DFT results

Formula & Space group & Method & Isotropic aggregate V$_S$ [km s⁻¹] & Θ$_D$ (elastic) [K] \\
\hline
orthorhombic InCoYLa & Cmc2$_1$ & PET-OMat-S (machine-learned potential) & 1.873 & 211.3 \\
tetragonal Ga$_3$Mn$_2$ & P4/m & PBEsol & 2.791 & 391.8 \\
monoclinic Sc$_3$Y$_2$SiTe$_5$ & C2/m & MACE-MPA-0 (machine-learned potential) & 2.533 & 271.8 \\
monoclinic Zn$_3$Cd$_3$S$_2$Te$_3$Se & Pm & Stillinger-Weber (force field) & 2.261 & 251.2 \\
BeCd3Te3Se & R3m & r2SCAN & 1.825 & 195.8 \\
LaYMg4Cd2 & P4/mmm & HSE06 & 2.393 & 273.1 \\
orthorhombic BiCa$_2$SbO$_7$ & Imma & SevenNet-0 (machine-learned potential) & 3.381 & 465.0 \\
trigonal Bi$_2$Sr$_2$Ba & P$\bar{3}$m1 & PBEsol & 1.479 & 142.4 \\
Na5H4F & C2/m & PBEsol & 3.580 & 494.4 \\
B5P2AsBiSb & P1 & r2SCAN & 4.526 & 603.6 \\
orthorhombic SnFeMn$_2$ & Cmcm & PET-OMat-S (machine-learned potential) & 2.721 & 364.5 \\
monoclinic ordered Ag$_8$Si$_{0.5}$Ge$_{0.5}$ & C2/m & PBEsol & 1.577 & 208.6 \\
cubic RaBa$_3$F$_8$ & Pm$\bar{3}$m & r2SCAN & 2.140 & 261.5 \\
MoW4Al & C2/m & SevenNet-0 (machine-learned potential) & 1.502 & 202.3 \\
monoclinic Bi$_2$Li$_2$SrBaTe$_6$ & Pm & MACE-MPA-0 (machine-learned potential) & 1.589 & 161.6 \\
monoclinic Mo$_2$ReMnNb$_8$ & C2/m & PET-OMat-S (machine-learned potential) & 2.613 & 340.5 \\
monoclinic Ba$_2$Ca$_2$Cd$_2$AsPBi$_2$ & Cm & SevenNet-0 (machine-learned potential) & 1.117 & 118.3 \\
cubic SnIn$_3$Au$_4$Cd$_4$ & P$\bar{4}$3m & PET-OMat-S (machine-learned potential) & 0.999 & 116.8 \\
Ca4Ag16BiSb3 & P-43m & PET-MAD-S 1.6 (machine-learned potential) & 1.479 & 180.2 \\
Ba2SrIn3Sn3H3 & R3 & PET-OMAD-S (machine-learned potential) & 1.923 & 217.3 \\
monoclinic SnAu$_3$Ag & Cm & PBEsol & 1.181 & 152.3 \\
Ti10B3C3Si4 & P2/m & PET-MAD-S 1.6 (machine-learned potential) & 5.063 & 710.7 \\
orthorhombic Lu$_2$Y$_2$S$_3$O$_4$ & Amm2 & MACE-MPA-0 (machine-learned potential) & 2.427 & 316.5 \\
hexagonal Ti$_6$SiC$_2$ & P$\bar{6}$ & MACE-MPA-0 (machine-learned potential) & 3.259 & 467.9 \\
orthorhombic Pt$_3$WRe$_2$Hf$_6$ & Cmmm & PET-OMat-S (machine-learned potential) & 2.105 & 267.6 \\
orthorhombic Ti$_2$Zr$_4$BSb$_2$ & Amm2 & PET-OMat-S (machine-learned potential) & 3.197 & 393.0 \\
Zr4Ti4Cu3Ag & Cm & PET-OMat-S (machine-learned potential) & 2.594 & 330.3 \\
monoclinic VNb$_2$Ta$_3$N$_3$ & Cm & MACE-MPA-0 (machine-learned potential) & 2.980 & 421.2 \\
Pb3STeSe & C2/m & PBEsol & 1.856 & 200.0 \\
monoclinic AlGa$_3$Sc$_2$N$_6$ & C2/m & PBEsol & 4.794 & 739.6 \\
Ba3SrS2H4 & Cm & r2SCAN & 2.397 & 272.3 \\
orthorhombic PbCoLaGeSi & Imm2 & r2SCAN & 2.357 & 285.0 \\